Calculated properties

compound; space group; system; theory; remark; ionization energy [eV]
Sr2MnSi2O7; P-421m; (110) surface, ending in SiO over 2 O, from the bulk band edges; r²SCAN+U; -; 5.06
Bi2InS4Cl (20-3) surface; C2/m; S-terminated, with a half-occupied layer of Cl, S and Bi beneath, from the bulk band edges; r²SCAN+rVV10; -; 7.00
tilasite (CaMg(AsO4)F); -; (11-1) surface, Ca-terminated, with O beneath, from the bulk band edges; DFT-HSE06; -; 7.28
tetragonal scheelite lutetium orthoniobate (101) surface; -; O-terminated, with Lu beneath, from the bulk band edges; DFT-r2SCAN; -; 6.00
MnGa2Se4; P-42m; (101) surface, ending in half a plane of GaSe2 over Se, from the bulk band edges; r²SCAN+rVV10; -; 5.63
VFe4AlSi2; R-3m; (10-11) surface, ending in half a plane of Al over Fe, from the bulk band edges; DFT-r2SCAN; -; 4.26
BaMgCoF6 (111) surface; C2/c; F-terminated, with Co and F beneath, from the bulk band edges; r²SCAN+U; -; 6.43
Sr3Al4O9; P-1; (010) surface, ending in Sr over O, from the bulk band edges; DFT-HSE06; -; 5.68
Rb4P21I; Cmcm; (110) surface, ending in half a plane of P over I, from the bulk band edges; DFT-HSE06; -; 5.12
α-Ca3Al2N4 (010) surface; -; N-terminated, with CaAl beneath, from the bulk band edges; DFT-HSE06; -; 3.79
ScSbTe3 (102) surface; Pnma; Te-terminated, with Sc beneath, from the bulk band edges; r²SCAN+rVV10; -; 5.07
CsTmZnTe3 (011) surface; Cmcm; Zn-terminated, with Te beneath, from the bulk band edges; r²SCAN+rVV10; 4f levels left out; 4.90